DFT results

compound & space group & functional & lowest Γ-point phonon frequency excluding acoustic modes (imaginary reported as negative) [cm^-1] \\
\hline
CaScCu2Pb2 & P-3m1 & DFT (r2SCAN) & 57.93 \\